DFT results

[PBE] PtCu4Al5 [C2/m]: volume = 15 Å³/atom